DFT results

PBE+D3(BJ) gives Ta$_{4}$MoS$_{8}$ (P-3m1) (+2.25% uniaxial strain along [0001], other dimensions held) a mean nearest-neighbour (NN) spacing of 2.466 Å, a shortest bond length from Ta to its first coordination sphere of 2.461 Å and a largest Ta–ligand distance in the first coordination shell of 2.477 Å.
DFT-PBE predicts that HfZr$_{2}$NbO$_{8}$ (I-4) has a mean atomic volume of 11 Å³/atom.
DFT-PBEsol predicts that Ba2TaZrO6 (P4/mmm) (at 5 GPa) has a relative volume change of -2.629 %.
PET-MAD-S 1.6 (machine-learned potential) predicts that Cu$_{2}$CdSnO$_{4}$ (C2/m) (+1% biaxial strain in the (001) plane) has a mean atomic volume of 14 Å³/atom.
rSCAN gives Sc$_{3}$C$_{2}$Cl (P-3m1) (remark: doubtful) a directional harmonic mean hole mass ⟨1/m$_{h}$*⟩⁻¹ of 0.527 mₑ.
DFT-r2SCAN gives PtPdSi (P6$_{3}$/mmc) (remark: doubtful: it includes the strain energy of another functional's geometry) a heat of formation of -0.4 eV atom⁻¹.
DFT (LDA) predicts that Ni4GeSi3 (Pm) has an average DOS within approximately ±0.2 eV of the Fermi level of 0.262 states/eV per atom.
PBEsol+SOC predicts that FeSi-type AuBe has a heat of formation of -0.2 eV atom⁻¹.
DFT (LDA) gives antiperovskite Ca$_{3}$SnO a heat of formation of -1.8 eV atom⁻¹.
PET-OMat-S (machine-learned potential) predicts that cubic BaTiO$_{3}$ (+2% biaxial strain in the (001) plane) has a lowest optical-branch frequency at the BZ center (negative for an imaginary mode) of -319.2 cm-1.
LAK gives Zr$_{2}$TiGeO$_{8}$ (Cm) a calculated direct band gap of 4.125 eV.
MACE-MPA-0 (machine-learned potential) predicts that PdCuSn8 (C222) has a lowest optical-branch frequency at the BZ center (negative for an imaginary mode) of 28.98 cm-1.
DFT-PBEsol gives hexagonal PtSn (-2% uniaxial strain along [11-20]) (remark: without LO-TO splitting) a maximum zone-center phonon frequency (no LO-TO splitting) of 190 cm-1.
rev-vdW-DF2 predicts that PtWTe$_{4}$ (P2/m) (remark: without LO-TO splitting) has a maximum zone-center phonon frequency (no LO-TO splitting) of 180 cm-1.
GFN1-xTB (tight binding) predicts that Cu2HgBr4 (I-42m) has a stiffness matrix element C33 of 24.40 GPa, a stiffness matrix element C44 of 9.66 GPa, an isotropic Poisson ratio (VRH) of 0.289, a speed of sound (longitudinal, polycrystalline) of 2.153 km s⁻¹, a transverse wave speed c$_{T}$ in a polycrystalline solid of 1.172 km s⁻¹ and a θ$_{D}$ from the mean sound velocity of 127.7 K.
Experiment gives unstrained HfO2 (phase not stated) a smallest direct gap of 5.9 eV. GW (G0W0 from PBE) predicts that anatase HfO$_{2}$ (-3% biaxial strain in the (001) plane) has a calculated direct band gap of 6.790 eV.
rev-vdW-DF2 gives WOTe (P-6m2) (on the lattice of WOSe) (remark: doubtful: differences from other cells or methods may come from unequal k-meshes, smearings or other settings) a lowest optical-branch frequency at the BZ center (negative for an imaginary mode) of 22.49 cm-1.
DFT-PBE predicts that ordered Hf$_{0.25}$Zr$_{0.75}$O$_{2}$ (Pmm2) (+0.5% biaxial strain in the (010) plane) has a lattice constant a of 3.635 Å, a lattice parameter b of 7.204 Å, a unit-cell parameter c of 5.305 Å, a theoretical density of 6.934 g cm⁻³, a mean nearest-neighbour (NN) spacing of 2.072 Å and a shortest bond length from Hf to its first coordination sphere of 2.067 Å.
DFT-r2SCAN predicts that Hf$_{5}$Ge$_{3}$ (P6$_{3}$/mcm) (-1% biaxial strain in the (10-10) plane) has a mean atomic volume of 19 Å³/atom.
PBE+D3(BJ) predicts that ZnAl$_{2}$GeO$_{6}$ (P-3m1) (on the lattice of ZnAl2SnO6) has a mean nearest-neighbour (NN) spacing of 1.880 Å and a ⟨d⟩ from the Ge site to its 6 NNs of 2.016 Å.
r²SCAN+D3(BJ) predicts that ordered Sn$_{0.25}$Si$_{0.75}$C (Pmm2) has a directional harmonic mean hole mass ⟨1/m$_{h}$*⟩⁻¹ of 0.605 mₑ.
DFT-r2SCAN predicts that WS$_{3}$ (P6/mmm) has an average DOS within approximately ±0.4 eV of the Fermi level of 0.504 states/eV per atom.
DFT-PBEsol gives PdAuSn8 (C222) (+1.6% uniaxial strain along [010]) a mean atomic volume of 24 Å³/atom.
MACE-MPA-0 (machine-learned potential) predicts that Ca$_{2}$CdGeO$_{5}$ (Pmm2) has a heat of formation of -2.1 eV atom⁻¹.
vdW-DF-C09 gives Mg2CdZn2O5 (Imm2) a conduction-band effective mass of 0.22 mₑ.
PET-MAD-S 1.6 (machine-learned potential) gives Si$_{3}$Ge$_{2}$Sn (P3m1) (+1% biaxial strain in the (0001) plane) a lowest optical-branch frequency at the BZ center (negative for an imaginary mode) of 58.71 cm-1.
DFT-PBE predicts that GeSi3C4 (Cm) (+1% biaxial strain in the (001) plane) has an average DOS within approximately ±0.2 eV of the Fermi level of 0.157 states/eV per atom, a strain energy E$_{s}$ of 2.277 meV/atom and an average of the two in-plane principal stresses (tension taken as positive) of 3.238 GPa.
DFT-r2SCAN predicts that Rb2AgInCl6 double perovskite (Fm-3m) has a mean atomic volume of 28 Å³/atom.
When GaSb (sphalerite, F-43m) is measured, the density is 5.619 g/cm³. DFT-PBE predicts that wurtzite GaSb (P63mc) has a lattice constant a of 4.382 Å, a unit-cell parameter c of 7.224 Å, a theoretical density of 5.295 g cm⁻³ and a mean nearest-neighbour (NN) spacing of 2.689 Å.
DFT-PBEsol predicts that Cs3Cl2Br (Immm) (-1.2% uniaxial strain along [100]) has a calculated direct band gap of 4.504 eV.
DFT-PBE gives CO$_{2}$ (P3$_{2}$21) (at 2.5 GPa) a conduction-band effective mass of 1.14 mₑ.
DFT-PBE gives Ba$_{2}$GaPO$_{6}$ (Pmm2) a calculated bandgap of 0.3 eV.